HSE12s predicts that CoRuPd2Si2 (P-4m2) has a computed band gap of 0.00 eV.